Computed values

## O vacancy plus added NH near the interface between amorphous Al<sub>2</sub>O<sub>3</sub> and the amorphous InGaZn<sub>4</sub>O<sub>7</sub> beneath it, 0.1 Å into the a-Al<sub>2</sub>O<sub>3</sub> from interface 1
DFT-HSE06 results
remark: one site in one model; a metastable level; the passivant doesn't stay bonded at the defect; this method missed its lab check
Fermi level above the amorphous InGaZn<sub>4</sub>O<sub>7</sub> VBM at which charge states +1 and 0 have equal formation energy: 0.96 eV

## O vacancy with 2 N in place of 2 O beside it near the interface of amorphous HfO<sub>2</sub> on amorphous InGaZn<sub>4</sub>O<sub>7</sub>, 0.6 Å into the a-InGaZn<sub>4</sub>O<sub>7</sub> from interface 1
HISS results
remark: one site in one model; one charge is only metastable; the glass itself may hold the carrier; the defect moves or rebonds away from this site; includes a wider rearrangement of the stack; the same calculation in HSE06 missed its lab check
Fermi level above the amorphous InGaZn<sub>4</sub>O<sub>7</sub> VBM at which charge states +2 and +1 have equal formation energy: 3.60 eV